First-principles data

r2SCAN gives Co4Al3Ge (Im-3m) a density of 7.04 g/cm³, an energy above competing phases of 20 meV/atom, a cohesive energy of 4.60 eV/atom and a states at Fermi level of 0.24 per eV per atom. r2SCAN predicts that La4SiO2 (Cmcm) has a density of 6.43 g/cm³, an energy above competing phases of 59 meV/atom, a cohesive energy of 5.68 eV/atom and a states at Fermi level of 0.43 per eV per atom. r2SCAN predicts that niobium zinc carbide (Nb3Zn3C) (Fd-3m) has a density of 8.04 g/cm³, an energy above competing phases of -32 meV/atom, a cohesive energy of 4.89 eV/atom and a states at Fermi level of 0.33 per eV per atom. r2SCAN predicts that Li2CaSiO4 (I-42m) has a density of 2.96 g/cm³, an energy above competing phases of -18 meV/atom and a cohesive energy of 5.55 eV/atom. r2SCAN+rVV10 predicts that Li2GeF6 (P42/mnm) has a density of 3.73 g/cm³, an energy above competing phases of -78 meV/atom and a cohesive energy of 4.41 eV/atom. r2SCAN gives the Pt-Cu compound Pt5Cu (Cmmm) a density of 19.55 g/cm³, an energy above competing phases of 6 meV/atom, a cohesive energy of 5.48 eV/atom and a states at Fermi level of 0.89 per eV per atom. r2SCAN+rVV10 gives KCu3Te2 (C2/m) a density of 5.90 g/cm³, an energy above competing phases of 25 meV/atom and a cohesive energy of 3.44 eV/atom. r2SCAN+rVV10 gives Sr2ZnAsN (P21/m) a density of 4.90 g/cm³, an energy above competing phases of -60 meV/atom and a cohesive energy of 3.70 eV/atom. r2SCAN+rVV10 predicts that the Co-Ir compound Co2Ir (Cmcm) (spin-unpolarized) has a density of 15.04 g/cm³, a cohesive energy of 5.56 eV/atom and a states at Fermi level of 2.02 per eV per atom. r2SCAN predicts that ilmenite-type ZnGeO3 (R-3) has a density of 6.24 g/cm³, an energy above competing phases of 16 meV/atom and a cohesive energy of 4.50 eV/atom. r2SCAN+rVV10 gives BaCuSF (P4/nmm) a density of 5.60 g/cm³, an energy above competing phases of -16 meV/atom and a cohesive energy of 4.88 eV/atom. r2SCAN gives scandium palladium germanide (Sc15PdGe32) (Cm) a density of 5.85 g/cm³, an energy above competing phases of 61 meV/atom, a cohesive energy of 4.45 eV/atom and a states at Fermi level of 0.38 per eV per atom.